At the PBEsol level, ZrLiNO (P-6m2) shows a static dielectric constant of 22.3.

According to MACE-MPA-0 (machine-learned potential), the La-Ti-Ni compound LaTiNi2 (Amm2) (remark: doubtful: it relaxed to a cell whose proportions differ from the given one's by over 8%) has a shear modulus (Hill average) of 18.88 GPa, a Young's modulus (Hill average) of 51.73 GPa, a Poisson's ratio (Hill average) of 0.370, a longitudinal speed of sound in a polycrystal of 3.675 km/s, a transverse speed of sound in a polycrystal of 1.670 km/s and an elastic Debye temperature of 211.3 K.